Computed values

Formula & System & Method & Remark & Result \\
\hline
decomposition step of surface-bound cyclic CCH(O)CH$_2$CHCHCH to cyclic CCH(O)CHCHCHCH plus adsorbed H on Ru(10$\bar{1}$1) & - & r²SCAN+rVV10//rev-vdW-DF2 & the same calculation in rev-vdW-DF2 missed its lab check & activation energy from the adsorbed reactant 0.36 eV \\
N₂H₄(ads) → 2 NH₂(ads) on Mo(110) with 10.7 preadsorbed O atoms per nm² & 1.12 nm² cell & optB88-vdW//rev-vdW-DF2 & the same calculation in rev-vdW-DF2 missed its lab check on clean surfaces' barriers; the layer has a lower arrangement that the search missed & activation energy from the adsorbed reactant 0.85 eV; reverse barrier referenced to the products adsorbed separately 3.14 eV; ΔE$_a$,app (covered − clean), with gas-phase reference states 0.36 eV \\